gas-phase reaction WEt6 + H2O → WEt5(OH) + C2H6; transition-state theory on ωB97M-V//PBE0-D3(BJ) (remark: not checked against measurements; the barrier from the reactants' complex may be much higher); log10 of the rate per molecule in s⁻¹ under 100 Pa of the co-reactant (200 °C): -4.5; log10 of the rate per molecule in s⁻¹ under 100 Pa of the co-reactant (300 °C): -3.3; log10 of the rate per molecule in s⁻¹ under 100 Pa of the co-reactant (400 °C): -2.5
the gas-phase reaction Si(NMe2)4 + H2O → Si(NMe2)3(OH) + HNMe2; transition-state theory on CCSD(T)//PBE0-D3(BJ) (remark: not checked against measurements; the barrier from the reactants' complex may be much higher); log10 of the rate per molecule in s⁻¹ under 100 Pa of the co-reactant (200 °C): -9.8; log10 of the rate per molecule in s⁻¹ under 100 Pa of the co-reactant (300 °C): -7.7; log10 of the rate per molecule in s⁻¹ under 100 Pa of the co-reactant (400 °C): -6.2
gas-phase reaction SiH3(NsBu2) + NH3 → SiH2(NH2)(NsBu2) + H2; transition-state theory on CCSD(T)//PBE0-D3(BJ) (remark: not checked against measurements; the barrier from the reactants' complex may be much higher); log10 of the rate per molecule in s⁻¹ under 100 Pa of the co-reactant (200 °C): -16.2; log10 of the rate per molecule in s⁻¹ under 100 Pa of the co-reactant (300 °C): -13.1; log10 of the rate per molecule in s⁻¹ under 100 Pa of the co-reactant (400 °C): -10.9
gas-phase reaction IrI3 + NH3 → IrI2(NH2) + HI; transition-state theory on ωB97M(2)//PBE0-D3(BJ) (remark: not checked against measurements; a ground state's spin is unsure; the products need a change of spin; the barrier from the reactants' complex may be much higher); log10 of the rate per molecule in s⁻¹ under 100 Pa of the co-reactant (200 °C): -3.3; log10 of the rate per molecule in s⁻¹ under 100 Pa of the co-reactant (300 °C): -2.3; log10 of the rate per molecule in s⁻¹ under 100 Pa of the co-reactant (400 °C): -1.5
gas-phase reaction Ir(Me-amd)(CO)2 + NH3 → Ir(NH2)(CO)2 + HMe-amd, Me-amd: N,N'-dimethylacetamidinato; transition-state theory on PBE0-D3(BJ) (remark: not checked against measurements; the saddle lies below the separated products; the reactants first form a complex; the barrier from the reactants' complex may be much higher); log10 of the rate per molecule in s⁻¹ under 100 Pa of the co-reactant (200 °C): -4.6; log10 of the rate per molecule in s⁻¹ under 100 Pa of the co-reactant (300 °C): -2.2; log10 of the rate per molecule in s⁻¹ under 100 Pa of the co-reactant (400 °C): -0.6
gas-phase reaction Ir(acac)3 + HF → IrF(acac)2 + Hacac, acac: acetylacetonato; transition-state theory on r²SCAN-D4//PBE0-D3(BJ) (remark: not checked against measurements; the saddle lies below the separated products; the barrier from the reactants' complex may be much higher); log10 of the rate per molecule in s⁻¹ under 100 Pa of the co-reactant (200 °C): -8.2; log10 of the rate per molecule in s⁻¹ under 100 Pa of the co-reactant (300 °C): -6.1; log10 of the rate per molecule in s⁻¹ under 100 Pa of the co-reactant (400 °C): -4.7
the gas-phase reaction WO2I2 + SiH4 → WO2HI + SiH3I; transition-state theory on PBE0-D3(BJ) (remark: not checked against measurements); log10 of the rate per molecule in s⁻¹ under 100 Pa of the co-reactant (200 °C): -8.3; log10 of the rate per molecule in s⁻¹ under 100 Pa of the co-reactant (300 °C): -6.4; log10 of the rate per molecule in s⁻¹ under 100 Pa of the co-reactant (400 °C): -5.0
the gas-phase reaction SiBr4 + NH3 → SiBr3(NH2) + HBr; transition-state theory on ωB97M(2)//PBE0-D3(BJ) (remark: not checked against measurements; the barrier from the reactants' complex may be much higher); log10 of the rate per molecule in s⁻¹ under 100 Pa of the co-reactant (200 °C): -4.0; log10 of the rate per molecule in s⁻¹ under 100 Pa of the co-reactant (300 °C): -2.8; log10 of the rate per molecule in s⁻¹ under 100 Pa of the co-reactant (400 °C): -2.0
gas-phase reaction Ga(OEt)3 + H2O → Ga(OH)(OEt)2 + EtOH; transition-state theory on ωB97M-V//PBE0-D3(BJ) (remark: not checked against measurements; the saddle lies below the separated products; the reactants first form a complex; the barrier from the reactants' complex may be much higher); log10 of the rate per molecule in s⁻¹ under 100 Pa of the co-reactant (200 °C): 6.0; log10 of the rate per molecule in s⁻¹ under 100 Pa of the co-reactant (300 °C): 5.4; log10 of the rate per molecule in s⁻¹ under 100 Pa of the co-reactant (400 °C): 5.0
gas-phase reaction Ge(dmamp)2 + H2O → Ge(OH)(dmamp) + Hdmamp, dmamp: 1-dimethylamino-2-methyl-2-propoxo; transition-state theory on PBE0-D3(BJ) (remark: not checked against measurements; the barrier from the reactants' complex may be much higher); log10 of the rate per molecule in s⁻¹ under 100 Pa of the co-reactant (200 °C): -3.9; log10 of the rate per molecule in s⁻¹ under 100 Pa of the co-reactant (300 °C): -2.9; log10 of the rate per molecule in s⁻¹ under 100 Pa of the co-reactant (400 °C): -2.1
gas-phase reaction AlMe3 + NH3 → AlMe2(NH2) + CH4; transition-state theory on ωB97M(2)//PBE0-D3(BJ) (remark: not checked against measurements; the barrier from the reactants' complex may be much higher); log10 of the rate per molecule in s⁻¹ under 100 Pa of the co-reactant (200 °C): -0.3; log10 of the rate per molecule in s⁻¹ under 100 Pa of the co-reactant (300 °C): 0.2; log10 of the rate per molecule in s⁻¹ under 100 Pa of the co-reactant (400 °C): 0.6
gas-phase reaction TaI5 + SiH4 → TaHI4 + SiH3I; transition-state theory on PBE0-D3(BJ) (remark: not checked against measurements); log10 of the rate per molecule in s⁻¹ under 100 Pa of the co-reactant (200 °C): -3.2; log10 of the rate per molecule in s⁻¹ under 100 Pa of the co-reactant (300 °C): -2.2; log10 of the rate per molecule in s⁻¹ under 100 Pa of the co-reactant (400 °C): -1.4
the gas-phase reaction TaI5 + HF → TaFI4 + HI; transition-state theory on CCSD(T)//PBE0-D3(BJ) (remark: not checked against measurements; the barrier from the reactants' complex may be much higher); log10 of the rate per molecule in s⁻¹ under 100 Pa of the co-reactant (200 °C): 1.1; log10 of the rate per molecule in s⁻¹ under 100 Pa of the co-reactant (300 °C): 1.5; log10 of the rate per molecule in s⁻¹ under 100 Pa of the co-reactant (400 °C): 1.7
gas-phase reaction TiCp2Cl2 + HF → TiCp2FCl + HCl; transition-state theory on ωB97M-V//PBE0-D3(BJ) (remark: not checked against measurements; the barrier from the reactants' complex may be much higher); log10 of the rate per molecule in s⁻¹ under 100 Pa of the co-reactant (200 °C): -2.6; log10 of the rate per molecule in s⁻¹ under 100 Pa of the co-reactant (300 °C): -1.7; log10 of the rate per molecule in s⁻¹ under 100 Pa of the co-reactant (400 °C): -1.0
gas-phase reaction Zr(NEtMe)4 + HF → ZrF(NEtMe)3 + HNEtMe; transition-state theory on ωB97M-V//PBE0-D3(BJ) (remark: not checked against measurements; the reactants first form a complex; the barrier from the reactants' complex may be much higher); log10 of the rate per molecule in s⁻¹ under 100 Pa of the co-reactant (200 °C): 6.9; log10 of the rate per molecule in s⁻¹ under 100 Pa of the co-reactant (300 °C): 6.0; log10 of the rate per molecule in s⁻¹ under 100 Pa of the co-reactant (400 °C): 5.4
the gas-phase reaction Si(OMe)4 + H2O → Si(OH)(OMe)3 + MeOH; transition-state theory on PBE0-D3(BJ) (remark: not checked against measurements; the barrier from the reactants' complex may be much higher); log10 of the rate per molecule in s⁻¹ under 100 Pa of the co-reactant (200 °C): -7.8; log10 of the rate per molecule in s⁻¹ under 100 Pa of the co-reactant (300 °C): -6.1; log10 of the rate per molecule in s⁻¹ under 100 Pa of the co-reactant (400 °C): -4.8
gas-phase reaction AlBr3 + H2S → AlBr2(SH) + HBr; transition-state theory on ωB97M(2)//ωB97M-V (remark: not checked against measurements; the saddle lies below the separated products; the barrier from the reactants' complex may be much higher); log10 of the rate per molecule in s⁻¹ under 100 Pa of the co-reactant (200 °C): 0.0; log10 of the rate per molecule in s⁻¹ under 100 Pa of the co-reactant (300 °C): 0.5; log10 of the rate per molecule in s⁻¹ under 100 Pa of the co-reactant (400 °C): 0.9
the gas-phase reaction YCp3 + HF → YCp2F + CpH; transition-state theory on ωB97M(2)//PBE0-D3(BJ) (remark: not checked against measurements; the reactants first form a complex; the barrier from the reactants' complex may be much higher); log10 of the rate per molecule in s⁻¹ under 100 Pa of the co-reactant (200 °C): 5.5; log10 of the rate per molecule in s⁻¹ under 100 Pa of the co-reactant (300 °C): 5.2; log10 of the rate per molecule in s⁻¹ under 100 Pa of the co-reactant (400 °C): 4.9
gas-phase reaction AlMe2(OiPr) + HF → AlMe2F + iPrOH; transition-state theory on ωB97M(2)//PBE0-D3(BJ) (remark: not checked against measurements; the reactants first form a complex; the barrier from the reactants' complex may be much higher); log10 of the rate per molecule in s⁻¹ under 100 Pa of the co-reactant (200 °C): 6.7; log10 of the rate per molecule in s⁻¹ under 100 Pa of the co-reactant (300 °C): 6.0; log10 of the rate per molecule in s⁻¹ under 100 Pa of the co-reactant (400 °C): 5.5
gas-phase reaction SeI2 + NH3 → SeI(NH2) + HI; transition-state theory on CCSD(T)//PBE0-D3(BJ) (remark: not checked against measurements; the barrier from the reactants' complex may be much higher); log10 of the rate per molecule in s⁻¹ under 100 Pa of the co-reactant (200 °C): -5.4; log10 of the rate per molecule in s⁻¹ under 100 Pa of the co-reactant (300 °C): -4.1; log10 of the rate per molecule in s⁻¹ under 100 Pa of the co-reactant (400 °C): -3.1
gas-phase reaction Ta(NEtMe)5 + NH3 → Ta(NH2)(NEtMe)4 + HNEtMe; transition-state theory on r²SCAN-D4//PBE0-D3(BJ) (remark: not checked against measurements; the barrier from the reactants' complex may be much higher); log10 of the rate per molecule in s⁻¹ under 100 Pa of the co-reactant (200 °C): -0.9; log10 of the rate per molecule in s⁻¹ under 100 Pa of the co-reactant (300 °C): -0.4; log10 of the rate per molecule in s⁻¹ under 100 Pa of the co-reactant (400 °C): -0.1
gas-phase reaction Zr(OiPr)4 + NH3 → Zr(NH2)(OiPr)3 + iPrOH; transition-state theory on ωB97M(2)//PBE0-D3(BJ) (remark: not checked against measurements; the saddle lies below the separated products; the barrier from the reactants' complex may be much higher); log10 of the rate per molecule in s⁻¹ under 100 Pa of the co-reactant (200 °C): -4.1; log10 of the rate per molecule in s⁻¹ under 100 Pa of the co-reactant (300 °C): -3.2; log10 of the rate per molecule in s⁻¹ under 100 Pa of the co-reactant (400 °C): -2.6
the gas-phase reaction Mo(iPrCp)2H2 + NH3 → Mo(iPrCp)H2(NH2) + iPrCpH; transition-state theory on ωB97M-V//PBE0-D3(BJ) (remark: not checked against measurements; the saddle lies below the separated products; the functionals disagree widely; the barrier from the reactants' complex may be much higher); log10 of the rate per molecule in s⁻¹ under 100 Pa of the co-reactant (200 °C): -22.5; log10 of the rate per molecule in s⁻¹ under 100 Pa of the co-reactant (300 °C): -18.2; log10 of the rate per molecule in s⁻¹ under 100 Pa of the co-reactant (400 °C): -15.2
gas-phase reaction TiCp(OMe)3 + H2 → TiH(OMe)3 + CpH; transition-state theory on PBE0-D3(BJ) (remark: not checked against measurements); log10 of the rate per molecule in s⁻¹ under 100 Pa of the co-reactant (200 °C): -16.0; log10 of the rate per molecule in s⁻¹ under 100 Pa of the co-reactant (300 °C): -12.5; log10 of the rate per molecule in s⁻¹ under 100 Pa of the co-reactant (400 °C): -10.1